* Ru (space group P6_3/mmc), Mo diffusing by the vacancy mechanism, replacing ruthenium, with a ruthenium-site vacancy as its partner: RPBE on r2SCAN geometries (remark: not checked against measurements) barrier to long-range 3D migration 2.13 eV, highest saddle-point energy for solute jumps, relative to the most stable solute–vacancy pair 1.47 eV, solute–vacancy binding energy (positive = attractive) 0.01 eV
* N1 Ti2 (space group P4_2/mnm), interstitial Sn diffusion: DFT-r2SCAN (remark: not checked against measurements) migration barrier Em (∥ [001]) 0.75 eV, barrier to long-range 3D migration 2.21 eV, solution energy at the highest saddle point, relative to bulk Sn 7.04 eV
* Hf1 N1 (space group Fm-3m), Pt diffusing by the vacancy mechanism, replacing nitrogen, with a nitrogen-site vacancy as its partner: PBEsol on r2SCAN geometries (remark: not checked against measurements; activation energies built on it missed their lab check) barrier to long-range 3D migration 3.44 eV, highest saddle-point energy for solute jumps, relative to the most stable solute–vacancy pair 3.24 eV
* Ir1 O2 (space group P4_2/mnm), W diffusing by the vacancy mechanism, replacing iridium, with an iridium-site vacancy as its partner: HSE06 on r2SCAN geometries (remark: not checked against measurements; a lower path may be missing; a hybrid on so coarse a k-mesh is unreliable in a metal; activation energies built on it missed their lab check) migration barrier Em (∥ [001]) 1.81 eV
* LuSi (space group Cmcm), interstitial Si: DFT-PBEsol (remark: the same calculation in r2SCAN missed its lab check on diffusion in compounds) a-axis diffusion barrier 1.49 eV, Ea for diffusion ∥ a, including the formation energy, stoichiometric material at 300 °C 4.60 eV, b-axis migration barrier 1.61 eV, Qb (formation plus migration), stoichiometric composition at 300 °C 4.72 eV, migration energy along the c axis 1.10 eV, Ea of diffusion along [001], formation energy included, stoichiometric material at 300 °C 4.21 eV
* Mo (space group Im-3m), Li diffusing by the vacancy mechanism, replacing molybdenum, with a molybdenum-site vacancy as its partner: PBEsol on r2SCAN geometries (remark: not checked against measurements) barrier to long-range 3D migration 1.24 eV, highest saddle-point energy for solute jumps, relative to the most stable solute–vacancy pair 0.48 eV, solute–vacancy binding energy (positive = attractive) -0.03 eV
* HfO2 (space group Pca21), Ni migration by the interstitial mechanism, path: the lowest for long-range travel along one line, charge 0: DFT-r2SCAN (remark: not checked against measurements) activation barrier for hopping 0.94 eV, activation volume for migration (positive when the barrier increases with pressure) 4.2 Å³, biaxial strain sensitivity of the activation energy for migration, (001) plane, tension positive -114 meV/%, dE_m/dε (uniaxial stress ∥ [100], tensile ε > 0) -77 meV/%
* diffusion of the Ir vacancy in bulk IrAl: RPBE (remark: the same calculation in r2SCAN missed its lab check) barrier to migration 4.24 eV
* N1 V1 (space group P-6m2), interstitial Al diffusion: RPBE on r2SCAN geometries (remark: not checked against measurements) barrier to long-range 3D migration 2.29 eV, solution energy at the highest saddle point, relative to bulk Al 10.49 eV
* the Si vacancy on Si/Ti-terminated C49 TiSi2(001), ideal cut: RPBE (remark: the same calculation in r2SCAN missed its lab check on pure metals' adatoms; this ideal face wouldn't be stable in equilibrium) energy barrier to migration parallel to [100] 0.87 eV, Arrhenius activation energy for diffusion (formation + migration) in direction [100], stoichiometric material at 300 °C 1.69 eV, migration energy barrier Em along [100] with respect to the path's lowest metastable configuration 0.60 eV, migration energy barrier transverse to [100] 1.99 eV, diffusion activation energy Q = E_f + Em across [100], stoichiometric crystal at 300 °C 2.81 eV
* diffusion of the Al self-interstitial in bulk RhAl: RPBE (remark: the same calculation in r2SCAN missed its lab check) barrier to migration 0.18 eV
* Al3 V1 (space group I4/mmm), Al self-interstitial (Al_i), Al3Ti-type structure: DFT-r2SCAN (remark: this method missed its lab check on diffusion in compounds; a lower path may exist; uses lower magnetic states in which it wasn't relaxed) migration energy along the c axis 1.26 eV, Ea of diffusion along [001], formation energy included, stoichiometric material at 300 °C 6.39 eV, migration energy along c, referenced to the lowest-energy metastable state on the migration path 0.35 eV
* tetragonal rutile SnO2, interstitial As diffusion, path: the lowest for long-range travel, charge +3: DFT-PBEsol (remark: depends on the cell's size; not checked against measurements) activation barrier for hopping 1.38 eV
* NbN (space group P-6m2), Mo migration by the vacancy mechanism, on Nb's site, paired with a vacancy of Nb: RPBE on r2SCAN geometries (remark: not checked against measurements; activation energies built on it missed their lab check) migration barrier Em (∥ [001]) 3.10 eV, upper bound on the 3D migration barrier 3.29 eV, highest saddle-point energy for solute jumps, relative to the most stable solute–vacancy pair 1.54 eV
* the Ta adatom on Al/Ta-terminated D022 Al3Ta(112), ideal cut: DFT-r2SCAN (remark: this method missed its lab check on pure metals' adatoms; its lowest form is Ta on Al's site plus Al adatom; a lower path may exist; uses lower magnetic states in which it wasn't relaxed) energy barrier to migration parallel to [11-1] 2.11 eV, Arrhenius activation energy for diffusion (formation + migration) in direction [11-1], stoichiometric material at 300 °C 3.97 eV, migration energy barrier Em along [11-1] with respect to the path's lowest metastable configuration 0.54 eV, migration energy barrier transverse to [11-1] 2.09 eV, diffusion activation energy Q = E_f + Em across [11-1], stoichiometric crystal at 300 °C 3.95 eV, diffusion barrier across [11-1] measured from the lowest-energy metastable state on the pathway 0.45 eV
* Os2Al3 (space group I4/mmm), interstitial Os: RPBE (remark: the same calculation in r2SCAN missed its lab check on diffusion in compounds; its lowest form is Os on Al's site plus Al interstitial; a lower path may exist; uses lower magnetic states in which it wasn't relaxed) migration barrier in the basal plane 0.49 eV, activation energy for diffusion in the basal plane (formation + migration), stoichiometric crystal at 300 °C 6.50 eV, diffusion barrier within the basal plane with the lowest metastable state along the pathway as the energy zero 0.27 eV, saddle-point energy relative to the unreconstructed defect, in the basal plane 0.16 eV, migration energy along the c axis 1.03 eV, Ea of diffusion along [001], formation energy included, stoichiometric material at 300 °C 7.04 eV
* Ag (space group Fm-3m), interstitial O diffusion, path: the lowest for long-range travel: DFT-r2SCAN (remark: a doubtful electronic state) activation barrier for hopping 0.51 eV
* TaN (space group P-6m2), Mo migration by the vacancy mechanism, on Ta's site, paired with a vacancy of Ta: HSE06 on r2SCAN geometries (remark: not checked against measurements; a hybrid on so coarse a k-mesh is unreliable in a metal; activation energies built on it missed their lab check) Em in the (001) plane 3.90 eV, highest saddle-point energy for solute jumps, relative to the most stable solute–vacancy pair 3.90 eV
* α-Al2O3, diffusion of Al-site Ge via Al vacancies, path: the lowest for long-range travel within one plane, charge -2: DFT-r2SCAN (remark: not checked against measurements) activation barrier for hopping 2.27 eV
* diffusion of the Al vacancy along the coincidence interface of Al3Sc(111) with Ta-terminated WC-type TaN(0001), 1:4 supercell match, relative rotation 0°, with the strain (-1.6% and -1.6%) applied to TaN: RPBE (remark: the same calculation in r2SCAN missed its lab check; an idealized interface) [10-1] migration barrier 0.98 eV, [-12-1] migration barrier 0.98 eV, minimum migration barrier over directions, relative to the bulk value 0.07 eV, migration barrier in the easiest direction minus the bulk's, plus the segregation energy 0.37 eV
* the Al vacancy on Al/Au-terminated fluorite AuAl2(110), ideal cut: DFT-PBEsol (remark: the same calculation in r2SCAN missed its lab check on pure metals' adatoms; this ideal face wouldn't be stable in equilibrium) energy barrier to migration parallel to [-110] 0.53 eV, Arrhenius activation energy for diffusion (formation + migration) in direction [-110], stoichiometric material at 300 °C 1.25 eV, migration energy barrier transverse to [-110] 0.53 eV, diffusion activation energy Q = E_f + Em across [-110], stoichiometric crystal at 300 °C 1.25 eV
* CaF2-type CoSi2, diffusion of Co-site Au via Co vacancies, path: the lowest for long-range travel: DFT-r2SCAN (remark: not checked against measurements) activation barrier for hopping 2.51 eV, activation volume for migration (positive when the barrier increases with pressure) 4.7 Å³, rate of change of the diffusion barrier with equibiaxial tensile strain in the (001) plane, lowest value over orientations -81 meV/%, rate of change of the diffusion barrier with equibiaxial tensile strain in the (001) plane, highest value over orientations 22 meV/%, smallest signed change in migration barrier per unit tensile strain over all orientations, uniaxial stress along [100] -57 meV/%, maximum strain derivative of the migration barrier over orientations, uniaxial stress along [100] (tensile strain positive) 7 meV/%
* Ni1 Si2 (space group Fm-3m), Si vacancy (VSi): DFT-r2SCAN (remark: this method missed its lab check on diffusion in compounds) activation barrier for hopping 1.40 eV
* diffusion of the interstitial H along the Σ3 (112)[1-10] symmetric tilt grain boundary in CsCl-type NiAl: DFT-PBEsol (remark: not checked against measurements) [1-10] migration barrier 0.75 eV, [11-1] migration barrier 0.81 eV, minimum migration barrier over directions, relative to the bulk value 0.19 eV, migration barrier in the easiest direction minus the bulk's, plus the segregation energy -0.14 eV